Computed values

According to hybrid DFT (HSE06), the (100) surface of ordered Ga0.5Al0.5Sb (Pca2_1) (thickness t = 15.0 Å) has a VBM depth below vacuum of 4.82 eV. According to r²SCAN+D3(BJ)-ATM, a freestanding sheet of In2Te5 (C2/m) (4-layer-thick film) has a VBM depth below vacuum of 5.10 eV. At the DFT (r2SCAN) level, the (11-20) surface of Ga4NP2As (P3m1) (thickness t = 9.3 Å) (remark: doubtful: the cells may differ in a second way, such as a distortion that only some of them made, so their differences needn't come from the stated change) shows a VBM depth below vacuum of 5.21 eV. According to DFT (PBEsol), the (010) surface of SrSbO2Cl (P2_1/m) (thickness t = 8.3 Å) has a VBM depth below vacuum of 5.42 eV. At the hybrid DFT (HSE06) level, the (100) surface of Pb2OF2 (P4_2/nmc) (thickness t = 12.3 Å) shows a VBM depth below vacuum of 7.05 eV. At the r²SCAN+rVV10 level, the (010) surface of BaO6Cl2 (Fdd2) (thickness t = 13.3 Å) shows a VBM depth below vacuum of 7.40 eV. According to TASK, the (100) surface of ordered In0.4Al0.6P (C2) (thickness t = 17.8 Å) has a VBM depth below vacuum of 4.96 eV. At the hybrid DFT (HSE06) level, the (010) surface of Cr2O3 (Immm) (thickness t = 3.9 Å) (remark: not the ground state) shows a VBM depth below vacuum of 5.98 eV. According to HSE06+D3, a freestanding sheet of Li2TeCl6 (P-31m) (number of layers: 1) has a VBM depth below vacuum of 7.88 eV. According to BEEF-vdW, the (100) surface of CaBiS2Cl (C2/m) (thickness t = 13.2 Å) has a VBM depth below vacuum of 5.69 eV. According to DFT (r2SCAN), the (010) surface of CaLaAgTe3 (P2_1/m) (thickness t = 6.5 Å) has a VBM depth below vacuum of 4.82 eV. At the HISS level, a sheet of C2N2H5Cl (Cmc21) (3 layers) (remark: doubtful) shows a VBM depth below vacuum of 8.89 eV. According to HSE12s+SOC, the (100) surface of AlB2P2As (C2) (thickness t = 10.3 Å) has a VBM depth below vacuum of 5.31 eV. According to r²SCAN+rVV10, the (11-20) surface of MgY2GeO6 (R-3) (thickness t = 8.1 Å) has a VBM depth below vacuum of 6.63 eV. At the DFT (r2SCAN) level, a freestanding sheet of ordered In0.25Ga0.75Se (remark: doubtful) shows a VBM depth below vacuum of 6.14 eV. At the HISS level, a freestanding sheet of Sb2Te3 shows a VBM depth below vacuum of 5.41 eV. At the r²SCAN+D4+SOC level, the (11-20) surface of ordered MgS0.5Te0.5 (R3m) (thickness t = 8.5 Å) shows a VBM depth below vacuum of 5.83 eV. According to MS0, the (100) surface of LiAgSO4 (I-4) (7.6 Å film) has a VBM depth below vacuum of 6.78 eV. At the r²SCAN+rVV10+SOC level, the (100) surface of Tl2HSBr (P2_1/m) (thickness t = 6.0 Å) shows a VBM depth below vacuum of 5.19 eV. At the MS0 level, the (11-20) surface of ordered PbS0.5Te0.5 (R3m) (thickness t = 10.6 Å) shows a VBM depth below vacuum of 4.71 eV. According to DFT (r2SCAN), a (010) film of Ag3MnF7 (about 11 Å thick (on the ordered crystal's own axes)) has a VBM depth below vacuum of 6.15 eV. According to r²SCAN+D3(BJ), the (100) surface of NaMg2InSe4 (I-42m) (thickness t = 6.2 Å) has a VBM depth below vacuum of 5.65 eV. At the TASK level, the (110) surface of β-PtO2 (thickness t = 6.4 Å) shows a VBM depth below vacuum of 6.79 eV. According to vdW-DF2, the (010) surface of Cd2ZnTe3 (Cc) (13.5 Å film) has a VBM depth below vacuum of 5.50 eV. At the DFT (PBEsol) level, the (11-20) surface of BeZn2Se2Te (P3m1) (thickness t = 8.0 Å) shows a VBM depth below vacuum of 5.60 eV. According to DFT (LDA), the (010) surface of ordered BaSe0.5Te0.5 (Pmmn) (thickness t = 16.9 Å) has a VBM depth below vacuum of 4.42 eV. At the DFT (LDA) level, the (010) surface of ordered Cd0.25Zn0.75S (Cm) (thickness t = 3.9 Å) shows a VBM depth below vacuum of 6.40 eV. At the hybrid DFT (HSE06) level, the (010) surface of orthorhombic-II HfO2 (thickness t = 8.2 Å) shows a VBM depth below vacuum of 8.19 eV. According to DFT (PBEsol), the (110) surface of Ge2Si3 (C2/c) (14.0 Å film, hydrogen-capped) has a VBM depth below vacuum of 4.59 eV. At the DFT (PBEsol) level, the (110) surface of Sn5S6 (C2/m) (11.8 Å film) (remark: doubtful: the cells may differ in a second way, such as a distortion that only some of them made, so their differences needn't come from the stated change) shows a VBM depth below vacuum of 4.91 eV. According to DFT (PBEsol), the (100) surface of ordered InP0.5As0.5 (Pmn2_1) (thickness t = 4.2 Å) has a VBM depth below vacuum of 5.24 eV. According to HISS, the (001) surface of NiTi2O5 (Cmcm) (thickness t = 14.8 Å) has a VBM depth below vacuum of 6.98 eV.